MACE-MPA-0+D3(BJ) (machine-learned potential) run on (100) tetragonal In2CuAsS2 surface (space group I-4m2), film thickness 10.2 Å finished: surface energy = 0.65 J/m²
HISS run on triclinic Ga8TeSe7 (space group P1) finished: theoretical widest gap near the Fermi level = 2.019 eV, theoretical gap between filled and empty levels = 2.019 eV
HISS+SOC run on (11-20) trigonal Zn2CdSe2Te surface (space group P3m1), film thickness 6.3 Å finished: ionization potential = 6.26 eV
HSE run on (11-20) trigonal Y2CF2 surface (space group P-3m1), film thickness 9.1 Å finished: electron affinity = 1.65 eV
BEEF-vdW run on tetragonal GaZn2Sc3 (space group P4/mmm), point defect Vac_Sc^0 (next to 4 Ga and 4 Zn), 24-atom supercell, referenced to the pure elements (remark: doubtful: it includes the strain energy of another functional's geometry) finished: defect formation energy = 1.80 eV
GGA-PBEsol run on (010) monoclinic Hg3S2Se surface (space group Cc), film thickness 19.0 Å finished: ionization potential = 5.36 eV
HSE run on (100) monoclinic PdBaO3 surface (space group C2/m), film thickness 9.7 Å finished: ionization potential = 4.89 eV
HSE run on TiVO4 (space group C2221), (110) surface, 4.6 Å film finished: largest spin moment on one atom = 0.803 μB
HSE run on tetragonal Pt2CoFe (space group I4/mmm) finished: theoretical band gap = 0.00 eV
GGA-PBEsol run on rhombohedral Au3K3As2 (space group R-3m) finished: energy of formation = -0.45 eV per atom
HSE run on (10-11) trigonal Be2MgN2 surface (space group P-3m1), film thickness 13.6 Å finished: theoretical band gap = 3.69 eV
r2SCAN+SOC run on Zr4ZnGa (space group I422), Sn substituting for Ga, 1 in 4 finished: density of states within about 0.4 eV of the Fermi level = 1.127 states/eV per atom